DFT results

At the r2SCAN level, orthorhombic Cs₂ZrTe₃(100) surface (space group Cmcm) shows a surface energy of 0.2 J m⁻². At the r2SCAN level, orthorhombic VMn₂Co₃Ge₃(100) surface (space group Pnma) shows a surface energy of 1.6 J m⁻². According to r2SCAN, the (331) surface of Mg4Se3S (space group P-43m) has a surface energy of 0.7 J m⁻². According to r²SCAN+rVV10, the (201) surface of SOF2 (space group Pca21) has a surface energy of 0.2 J m⁻².